formula  space group  theory  electronic contribution to the dielectric constant from r2SCAN
CdBeTe2  I-42d  r2SCAN  7.36
CdZnBeSe₃  No. 20  r2SCAN  6.22
ZnIn2SnN4  Pmn21  r2SCAN  8.64
YCuI4  P4/nbm  r2SCAN  5.26